| compound | symmetry | system | method | result |
|---|---|---|---|---|
| FeMgRb2H6 | P-3m1, trigonal | neutral Fe_i, 60-atom cell, from the pure elements | MACE-MPA-0+D3(BJ) (machine-learned potential) | E_f 2.66 eV |
| ZrHfGe2As2 | P4mm, tetragonal | neutral V_Hf, 24-atom cell | HSE12 | electronic DOS in a window of about ±0.4 eV centered on the Fermi energy 0.352 states/eV per atom |